Calculated properties

Q: What does GGA-PBE give for BeB$_5$P$_3$ (P3m1)?
A: The magnetization M is 0.00 μB/atom.

Q: What does HSE06 give for SrO$_2$ (strontium dioxide) (Pa$\bar{3}$)?
A: The magnetization M is 0.00 μB/atom.

Task: estimate the r²SCAN result for ZnMn$_2$Te$_4$ (Fd$\bar{3}$m).
Answer: magnetization M 1.14 μB/atom

Q: What does r²SCAN give for FeS (iron monosulfide) (R3m)?
A: The magnetization M is 0.00 μB/atom.

Task: estimate the r2SCAN+U result for Ti6O11 (Imm2).
Answer: magnetization M 0.00 μB/atom

Task: estimate the r²SCAN result for SrMgTiO$_4$ (P2$_1$/m).
Answer: magnetization M 0.00 μB/atom

Q: What does GGA-PBE give for S (P3121)?
A: The magnetization M is 0.00 μB/atom.

Task: estimate the r²SCAN result for Li$_8$GdAg (P4/mmm).
Answer: magnetization M 0.00 μB/atom

Task: estimate the GGA-PBE result for Y$_2$MnTe$_4$ (Fd$\bar{3}$m).
Answer: magnetization M 0.00 μB/atom

Task: estimate the r2SCAN+rVV10 result for Pb$_3$(PO$_4$)$_2$ (trilead bis(orthophosphate)) (C2/m).
Answer: magnetization M 0.00 μB/atom

Q: What does r²SCAN give for ZnRhF$_7$ (Imma) (remark: the magnetic order is undecided)?
A: The magnetization M is 0.00 μB/atom.

Q: What does r²SCAN give for Co2ZnAl4 (C2/m)?
A: The magnetization M is 0.05 μB/atom.

Q: What does HSE06 give for Ca2CuO2Cl2 (I4/mmm)?
A: The magnetization M is 0.00 μB/atom.

Q: What does HSEsol give for CsTlMgSe2 (I-4m2)?
A: The magnetization M is 0.00 μB/atom.

Task: estimate the r2SCAN+U+rVV10 result for TiCl3 (P-1).
Answer: magnetization M 0.00 μB/atom

Task: estimate the r²SCAN result for Ba$_2$BiF (Cmcm).
Answer: magnetization M 0.00 μB/atom

Task: estimate the GGA-PBE result for CuAlF$_6$ (R32).
Answer: magnetization M 0.00 μB/atom

Task: estimate the GGA-PBE result for LiF3 (I-4m2).
Answer: magnetization M 0.00 μB/atom

Task: estimate the r2SCAN+rVV10 result for TiPdAs (P$\bar{6}$2m).
Answer: magnetization M 0.00 μB/atom

Q: What does r2SCAN+rVV10 give for Sr$_3$ScP$_3$ (R3c)?
A: The magnetization M is 0.00 μB/atom.

Task: estimate the r²SCAN result for FeO(OH) (P1).
Answer: magnetization M 0.75 μB/atom

Task: estimate the r²SCAN result for AuCl (aurous chloride) (I4$_1$/amd).
Answer: magnetization M 0.00 μB/atom

Task: estimate the GGA-PBE result for TlOs$_2$O$_6$ (Fd$\bar{3}$m).
Answer: magnetization M 0.00 μB/atom

Q: What does r²SCAN give for PaBC (I4$_1$/amd)?
A: The magnetization M is 0.00 μB/atom.

Q: What does r²SCAN give for Ni9Zn7B4 (Pm)?
A: The magnetization M is 0.00 μB/atom.

Q: What does r²SCAN give for CsNaAs$_2$O$_6$ (C2)?
A: The magnetization M is 0.00 μB/atom.

Q: What does r2SCAN+rVV10 give for Cs2Pt(CN)6 (Fm-3m)?
A: The magnetization M is 0.00 μB/atom.

Q: What does r²SCAN give for LuPdSn (F$\bar{4}$3m)?
A: The magnetization M is 0.00 μB/atom.

Task: estimate the r²SCAN result for Ce$_2$W$_9$O$_{27}$ (R$\bar{3}$) (remark: the magnetic order is undecided).
Answer: magnetization M 0.04 μB/atom

Task: estimate the r²SCAN result for pseudobrookite Sc$_2$TiO$_5$.
Answer: magnetization M 0.00 μB/atom

Q: What does r²SCAN give for Ca3In2As4 (Pnnm)?
A: The magnetization M is 0.00 μB/atom.

Q: What does r2SCAN+rVV10 give for AgNiCl$_3$ (R$\bar{3}$c)?
A: The magnetization M is 0.00 μB/atom.